Calculated properties

Task: estimate the DFT-r2SCAN result for Mg2PdPt (I4/mmm).
Answer: ε$_2$ at 3 eV excluding the intraband (Drude) term 9.1 and ε$_2$ at 5 eV excluding the intraband (Drude) term 4.4

Q: What does r²SCAN shifted to the HSE06 gap give for LuBa$_2$O$_3$Br (P4/nmm)?
A: The n$_{⊥c}$ (λ = 589 nm) is 1.92 and the n (E ∥ c, λ = 589 nm) is 1.96.

Task: estimate the r²SCAN+rVV10 result for NaAgIn2S4 (I-4).
Answer: centroid of the occupied S 3p PDOS (E$_{VBM}$ = 0) -2.26 eV

Task: estimate the DFT-r2SCAN result for CaAg2ZnGa (Imm2).
Answer: V$_{zz}$(Ca) 1.15 ×10²¹ V/m², asymmetry parameter of the electric field gradient at Ca 0.92, abs(C$_Q$) for Ca 1.13 MHz, highest Ca NQR frequency 0.220 MHz, V$_{zz}$(Zn) 2.46 ×10²¹ V/m² and asymmetry parameter of the electric field gradient at Zn 0.98